DFT results

r2SCAN+rVV10 run on amorphous Si36N22C28H54 (SiCN:H, [H] = 39 at.%), reaction Si-H + H2 → Si-H + H2 of one molecule with one Si-H bond, one 1.48 Å bond chosen for a low-energy saddle point, first coordination shell 1 H + 3 C around the attacked Si and 1 Si around the leaving H (remark: the glass is a bond-switching model; the highest of 2 saddles) finished: calculated Eg(Γ) at the transition state = 3.75 eV
PBE0-D3(BJ) on r2SCAN+rVV10 geometries run on amorphous Si4O5N2, reaction Si-O + NH3 → Si-NH2 + H-O of one molecule with one Si-O bond, at one 1.65 Å bond picked for a low transition state, with the attacked Si bonded to 2 O and 2 N, and the leaving O to 2 Si at an angle of 91° to the bond (remark: a learned potential made the glass) finished: calculated band gap Eg at Γ of the pristine host (no molecule present) = 6.07 eV, calculated band gap Eg of the simulation cell (Γ point, pre-reactive complex) = 5.96 eV, calculated Eg(Γ) at the transition state = 6.05 eV, calculated zone-centre energy gap of the cell at the product geometry = 6.16 eV
PBE0-D3(BJ) on r2SCAN+rVV10 geometries run on hydrogenated silicon-rich silicon nitride (SRN, a-SiN:H, H atomic fraction 13%) represented by Si52N56H16, reaction Si-H + HF → Si-F + H2 of one molecule with one Si-H bond, at one 1.48 Å bond picked as typical, with the attacked Si bonded to 1 H, 2 N and 1 Si, and the leaving H to 1 Si (remark: the glass is a bond-switching model) finished: calculated band gap Eg at Γ of the pristine host (no molecule present) = 4.09 eV, calculated band gap Eg of the simulation cell (Γ point, pre-reactive complex) = 4.07 eV, calculated Eg(Γ) at the transition state = 4.07 eV, calculated zone-centre energy gap of the cell at the product geometry = 4.14 eV
PBE0-D3(BJ) on r2SCAN+rVV10 geometries run on amorphous MgAl2O4, reaction Al-O + H2O → Al-OH + H-O of one molecule with one Al-O bond, at one 1.78 Å bond picked as typical, with the attacked Al bonded to 4 O, and the leaving O to 3 Al at angles of 112° and 117° to the bond (remark: a learned potential made the glass) finished: calculated band gap Eg at Γ of the pristine host (no molecule present) = 5.84 eV, calculated band gap Eg of the simulation cell (Γ point, pre-reactive complex) = 5.82 eV
PBE0-D3(BJ) on r2SCAN+rVV10 geometries run on amorphous-phase Zr2Al2O7, reaction Zr-O + H2O → Zr-OH + H-O of one molecule with one Zr-O bond, one bond chosen for a low-lying TS, d(Zr–O) = 2.18 Å, ∠Zr–O–Zr = 104° and 133° from this bond, 6 O on the attacked Zr, 3 Zr on the leaving O (remark: a learned potential made the glass; the attacked bond doesn't fully break) finished: calculated zone-centre energy gap of the cell at the product geometry = 5.88 eV
r2SCAN+rVV10 run on amorphous SiO2 (OH/Si = 1/6, modeled as Si36O75H6), reaction Si-O + H2 → Si-H + H-O of one molecule with one Si-O bond, one typical bond, r = 1.62 Å, θ(Si–O–Si) = 131°, nearest neighbors of attacked Si: 4 O, of leaving O: 2 Si (remark: the glass is a bond-switching model) finished: calculated band gap Eg at Γ of the pristine host (no molecule present) = 6.12 eV, calculated band gap Eg of the simulation cell (Γ point, pre-reactive complex) = 6.08 eV, calculated Eg(Γ) at the transition state = 5.43 eV, calculated zone-centre energy gap of the cell at the product geometry = 5.88 eV
r2SCAN+rVV10 run on amorphous SiOCN with 11% H (modelled as Si40O40N18C10H14), reaction Si-O + H2 → Si-H + H-O of one molecule with one Si-O bond, at one 1.62 Å bond picked as typical, with the attacked Si bonded to 3 O and 1 N, and the leaving O to 2 Si at an angle of 120° to the bond (remark: the glass is a bond-switching model; the attacked bond doesn't fully break) finished: calculated Eg(Γ) at the transition state = 4.77 eV, calculated zone-centre energy gap of the cell at the product geometry = 4.54 eV
PBE0-D3(BJ) on r2SCAN+rVV10 geometries run on amorphous Si2N2O, reaction Si-O + HCl → Si-Cl + H-O of one molecule with one Si-O bond, at one 1.63 Å bond picked for a low transition state, with the attacked Si bonded to 3 O and 1 N, and the leaving O to 2 Si at an angle of 122° to the bond (remark: a learned potential made the glass) finished: calculated band gap Eg at Γ of the pristine host (no molecule present) = 5.91 eV, calculated band gap Eg of the simulation cell (Γ point, pre-reactive complex) = 5.94 eV
PBE0-D3(BJ) on r2SCAN+rVV10 geometries run on amorphous-phase Ta3N5, reaction Ta-N + H2O → Ta-OH + H-N of one molecule with one Ta-N bond, one site selected for a low-lying transition state and product, d(Ta–N) = 1.93 Å, ∠Ta–N–Ta = 145°, attacked Ta with 6 N neighbors, leaving N with 2 Ta (remark: a learned potential made the glass) finished: calculated band gap Eg at Γ of the pristine host (no molecule present) = 3.08 eV, calculated band gap Eg of the simulation cell (Γ point, pre-reactive complex) = 3.09 eV
PBE0-D3(BJ) on r2SCAN+rVV10 geometries run on Si27C18O45H54 model of porous organosilicate glass (SiCOH) with two methyls for every three silicon atoms, reaction Si-CH3 + H2O → Si-OH + CH4 of one molecule with one Si-CH3 bond, 1.84 Å bond selected for a low-energy activated complex, first shell of 3 O and 1 C for the attacked Si, 3 H and 1 Si for the leaving C, Si–C–neighbor angles 110°, 111°, 111° (remark: the glass is a bond-switching model) finished: calculated band gap Eg at Γ of the pristine host (no molecule present) = 7.77 eV, calculated band gap Eg of the simulation cell (Γ point, pre-reactive complex) = 7.53 eV, calculated Eg(Γ) at the transition state = 6.52 eV, calculated zone-centre energy gap of the cell at the product geometry = 7.77 eV
r2SCAN+rVV10 run on amorphous SiBCN (hydrogen content 8 at.%, cell composition Si28B24N54C8H10), reaction Si-C + H2O → Si-OH + H-C of one molecule with one Si-C bond, at one 1.97 Å bond picked for a low product, with the attacked Si bonded to 3 N and 1 C, and the leaving C to 4 Si at angles of 94°, 115° and 116° to the bond (remark: the glass is a bond-switching model; this glass's gap and easiest reactions may be those of defects; the molecule splits at another bond first) finished: calculated zone-centre energy gap of the cell at the product geometry = 2.25 eV
PBE0-D3(BJ) on r2SCAN+rVV10 geometries run on amorphous SiO2, reaction Si-O + H2O → Si-OH + H-O of one molecule with one Si-O bond, at one 1.65 Å bond picked for a low product, with the attacked Si bonded to 4 O, and the leaving O to 2 Si at an angle of 157° to the bond (remark: a learned potential made the glass) finished: calculated band gap Eg at Γ of the pristine host (no molecule present) = 8.25 eV, calculated band gap Eg of the simulation cell (Γ point, pre-reactive complex) = 7.95 eV, calculated Eg(Γ) at the transition state = 7.90 eV, calculated zone-centre energy gap of the cell at the product geometry = 8.13 eV
PBE0-D3(BJ) on r2SCAN+rVV10 geometries run on phosphosilicate glass (PSG) with P:Si = 1:8 (Si32P4O74 model), reaction P-O + HF → P-F + H-O of one molecule with one P-O bond, attack on the P of an PO4 unit at one 1.58 Å bond chosen for a low saddle point, leaving O shared by 2 P with a bridging angle of 132° (remark: the glass is a bond-switching model; the molecule is no longer intact at the start) finished: calculated band gap Eg of the simulation cell (Γ point, pre-reactive complex) = 7.66 eV
PBE0-D3(BJ) on r2SCAN+rVV10 geometries run on Si40O70 model of amorphous SiOₓ with x = 1.75, reaction Si-Si + H2O → Si-OH + H-Si of one molecule with one Si-Si bond, at one 2.29 Å bond picked for a low transition state and as typical, with the attacked Si bonded to 3 O and 1 Si, and the leaving Si to 3 O and 1 Si at angles of 100°, 109° and 120° to the bond (remark: the glass is a bond-switching model) finished: calculated band gap Eg at Γ of the pristine host (no molecule present) = 6.75 eV, calculated band gap Eg of the simulation cell (Γ point, pre-reactive complex) = 6.71 eV, calculated Eg(Γ) at the transition state = 6.68 eV, calculated zone-centre energy gap of the cell at the product geometry = 6.72 eV
PBE0-D3(BJ) on r2SCAN+rVV10 geometries run on amorphous In2O3, reaction In-O + H2O → In-OH + H-O of one molecule with one In-O bond, at one 2.07 Å bond picked for a low transition state and for a low product, with the attacked In bonded to 5 O, and the leaving O to 3 In at angles of 90° and 143° to the bond (remark: a learned potential made the glass) finished: calculated band gap Eg at Γ of the pristine host (no molecule present) = 2.79 eV, calculated band gap Eg of the simulation cell (Γ point, pre-reactive complex) = 2.79 eV
PBE0-D3(BJ) on r2SCAN+rVV10 geometries run on amorphous-phase Y2Si2O7, reaction Y-O + HF → Y-F + H-O of one molecule with one Y-O bond, at one representative 2.44 Å Y–O bond, attacked Y coordinated by 7 O, leaving O by 1 Si and 2 Y at 102° and 136° to that bond (remark: a learned potential made the glass; the molecule falls apart with no barrier) finished: calculated zone-centre energy gap of the cell at the product geometry = 6.70 eV
PBE0-D3(BJ) on r2SCAN+rVV10 geometries run on Si44N62H26 model of a-SiN:H with 20% hydrogen content, reaction Si-H + NH3 → Si-NH2 + H2 of one molecule with one Si-H bond, scissile bond 1.48 Å, one site picked for a low-lying TS, Si reaction center bound to H (1.48 Å), N (1.78 Å), N (1.81 Å) and N (1.82 Å), departing H bound to 1 Si (remark: the glass is a bond-switching model) finished: calculated band gap Eg at Γ of the pristine host (no molecule present) = 5.20 eV, calculated band gap Eg of the simulation cell (Γ point, pre-reactive complex) = 5.19 eV, calculated Eg(Γ) at the transition state = 4.65 eV, calculated zone-centre energy gap of the cell at the product geometry = 5.21 eV
PBE0-D3(BJ) on r2SCAN+rVV10 geometries run on amorphous-phase Si3N4, reaction Si-N + H2 → Si-H + H-N of one molecule with one Si-N bond, for one representative 1.75 Å Si–N bond, attacked Si coordinated by 4 N, leaving N by 3 Si, at 113° and 123° to the breaking bond (remark: a learned potential made the glass; the attacked bond doesn't fully break) finished: calculated Eg(Γ) at the transition state = 5.17 eV, calculated zone-centre energy gap of the cell at the product geometry = 5.14 eV
r2SCAN+rVV10 run on a-Si:H (10% H, H12Si108 cell), reaction Si-H + HF → Si-F + H2 of one molecule with one Si-H bond, at one 1.49 Å bond picked for a low transition state, with the attacked Si bonded to H at 1.49, H at 1.49, Si at 2.30 and Si at 2.30 Å, and the leaving H to Si at 1.49 Å, the 1st of 2 such (remark: a learned potential made the glass; the highest of 2 saddles) finished: calculated Eg(Γ) at the transition state = 1.05 eV
PBE0-D3(BJ) on r2SCAN+rVV10 geometries run on BPSG with an atomic ratio B:P:Si = 3:2:14 (modeled as Si28B6P4O75), reaction B-O + H2 → B-H + H-O of one molecule with one B-O bond, one representative 1.37 Å B–O bond in a 138° B–O–Si linkage, with 3 O ligands on the attacked B and 1 B and 1 Si on the leaving O (remark: the glass is a bond-switching model) finished: calculated band gap Eg at Γ of the pristine host (no molecule present) = 7.73 eV, calculated band gap Eg of the simulation cell (Γ point, pre-reactive complex) = 7.83 eV, calculated Eg(Γ) at the transition state = 7.75 eV, calculated zone-centre energy gap of the cell at the product geometry = 7.81 eV
PBE0-D3(BJ) on r2SCAN+rVV10 geometries run on low-k organosilicate glass (SiCOH) with a 1:1 CH3:Si ratio (Si22C22O33H66 supercell), reaction Si-O + H2O → Si-OH + H-O of one molecule with one Si-O bond, one typical bond, r = 1.62 Å, θ(Si–O–Si) = 168°, nearest neighbors of attacked Si: 3 O and 1 C, of leaving O: 2 Si (remark: the glass is a bond-switching model) finished: calculated band gap Eg at Γ of the pristine host (no molecule present) = 7.65 eV, calculated band gap Eg of the simulation cell (Γ point, pre-reactive complex) = 7.65 eV, calculated Eg(Γ) at the transition state = 7.40 eV, calculated zone-centre energy gap of the cell at the product geometry = 7.68 eV
PBE0-D3(BJ) on r2SCAN+rVV10 geometries run on hydrogenated amorphous silicon carbide (SiC:H) with 42% H (modelled as Si40C44H60), reaction Si-Si + HF → Si-F + H-Si of one molecule with one Si-Si bond, at one 2.4 Å bond picked for a low transition state, with the attacked Si bonded to 3 C and 1 Si, and the leaving Si to 3 C and 1 Si at angles of 96°, 101° and 118° to the bond (remark: the glass is a bond-switching model) finished: calculated band gap Eg at Γ of the pristine host (no molecule present) = 4.32 eV, calculated band gap Eg of the simulation cell (Γ point, pre-reactive complex) = 4.34 eV, calculated Eg(Γ) at the transition state = 4.37 eV, calculated zone-centre energy gap of the cell at the product geometry = 4.36 eV
r2SCAN+rVV10 run on amorphous-phase La2Si2O7, reaction Si-O + H2O → Si-OH + H-O of one molecule with one Si-O bond, at one 1.62 Å bond selected for low product energy, attacked Si coordinated by 4 O, leaving O by 1 Si and 2 La, its other bonds at 100° and 145° to the breaking bond (remark: a learned potential made the glass; a higher saddle may lie on the way) finished: calculated Eg(Γ) at the transition state = 4.58 eV
PBE0-D3(BJ) on r2SCAN+rVV10 geometries run on amorphous-phase HfO2, reaction Hf-O + CH3OH → Hf-OCH3 + H-O of one molecule with one Hf-O bond, for one 2.17 Å Hf–O linkage taken as typical, its attacked Hf having 7 bonds to O and its outgoing O bridging 4 Hf at 101°, 106° and 130° to the linkage (remark: a learned potential made the glass; the attacked bond doesn't fully break; a higher saddle may lie on the way) finished: calculated Eg(Γ) at the transition state = 6.29 eV